First-principles data

Ba₂La₄As₃N₂ (I4/mmm), neutral Vac_N defect, 33 atoms per supercell by r2SCAN -> mean outward displacement of first-shell atoms from the defect site 0.098 Å, largest host-atom relaxation distance 0.160 Å
ScNi₄Au (F4̄3m) by r²SCAN+rVV10 -> density of states N(E) averaged over approximately EF ± 0.4 eV 0.973 states/eV per atom
Co₃Ni₂Si₅ (110) surface (P4/mmm), d_slab = 3.9 Å by LDA (remark: doubtful) -> density of states N(E) averaged over approximately EF ± 0.2 eV 0.523 states/eV per atom
NaPbIrH₆ (110) surface (F4̄3m), d_slab = 5.2 Å by optB88-vdW -> conduction band minimum below the vacuum level 2.77 eV
gallium antimonide (0001) surface (R3̄m), d_slab = 14.2 Å by r²SCAN+SOC -> electron work function 5.00 eV [experiment: GaSb (cubic, F-43m): work function 4.76 eV (300 K)]
ZrCu2Sn (P63/mmc) by MACE-MPA-0 (machine-learned potential) -> min. optical phonon freq. at Γ (imag. as negative) 85.28 cm^-1
CoPt₃Ni₂ (100) surface (C2/m), d_slab = 12.9 Å by r²SCAN+rVV10 -> magnetization M 0.84 μ_B/atom
HgGeS (112̄0) surface (P3m1), d_slab = 7.1 Å by LDA -> conduction band minimum below the vacuum level 4.41 eV
Zr3ZnIn2 (P4/mmm), Ag substituting for In, 1 in 18 by r²SCAN+rVV10 -> density of states N(E) averaged over approximately EF ± 0.4 eV 0.720 states/eV per atom
Sr₃HfFe₂O₉ (P3̄m1) by PBEsol -> heat of formation -2.47 eV per atom
CaFe₂Ni₃ (P6/mmm), neutral Vac_Fe defect, 36-atom supercell, elemental reference states by r²SCAN+rVV10 -> formation energy 1.30 eV
GeSi6 (I41/amd), Ga substituting for Si (site 1 of 3), 8.33% Ga by r2SCAN -> unit-cell parameter a 3.862 Å, lattice parameter c 38.91 Å, mean distance between the dopant and its 4 nearest neighbours 2.442 Å, ΔV/V (per-atom volumes) 1.172 %
manganese (I4̄3m), vanadium on a lattice site (site 1 of 4), substitution level 1/29 by MACE-MPA-0 (machine-learned potential) -> substitution energy -0.25 eV
Fe₄PdPt₄ (I4/mmm) by HSE06 (remark: doubtful: it includes the strain energy of another functional's geometry) -> ΔH_mix relative to Fe₄Pd₅ (I4/mmm) and Fe₄Pt₅ (I4/mmm) 0.264 meV atom⁻¹
Li₆AsSb (112̄0) surface (P6̄m2), d_slab = 4.5 Å by PBEsol -> γ_surf 0.53 J/m²
Lu₂PdCu (Pmc2₁) by PET-OMat-S (machine-learned potential) -> Debye characteristic temperature from elastic data 209.3 K
Cd2ZnSeTe2 (I-4m2), (100) surface, 6.6 Å film by HSEsol -> conduction band minimum below the vacuum level 3.62 eV
TlO₄Br (001) surface (Pnma), d_slab = 7.6 Å by HSE06 -> ionization potential (IP) 8.46 eV
Ba₃Pd₃GaSi₂Ge₆ (Fmm2) by r2SCAN -> density of states N(E) averaged over approximately EF ± 0.4 eV 0.355 states/eV per atom, ΔH_mix relative to BaPdSiGe₂ (I4mm) and BaPdGaGe₂ (I4mm) -4.023 meV atom⁻¹
Ba3MnN3 (P63/m), Sr substituting for Ba, 1 in 12 by PBEsol (remark: doubtful) -> net spin magnetisation per cell 3.618 Bohr magnetons
copper(I) dicyanamide (Cmcm) by HSE06+D3(BJ) -> calculated widest band gap in the vicinity of the Fermi level 3.761 eV, calculated E_LUMO − E_HOMO 3.761 eV
cadmium cyanamide (R3̄m), Be_Cd defect, substitution level 1/13 by r2SCAN -> unit-cell parameter a 3.539 Å, lattice parameter c 14.53 Å, mean distance between the dopant and its 6 nearest neighbours 2.144 Å, ΔV/V (per-atom volumes) -0.309 %
Tl₂Cu₂GeTe₄ (Fmm2) by PBEsol -> heat of formation -0.12 eV per atom
PdAu4Ag4 (I4/mmm), (001) surface, 8.0 Å film by r2SCAN -> γ_surf 1.14 J/m²